ordered YSb₀.₂As₀.₈ (I4/m) was studied in r²SCAN+rVV10, where its density of states at the Fermi level with spin-orbit coupling equals 0.09 per eV per atom.

Within DFT-r2SCAN, TiNb6Au (Amm2) is found to have a density of states at the Fermi level with spin-orbit coupling of 0.77 per eV per atom.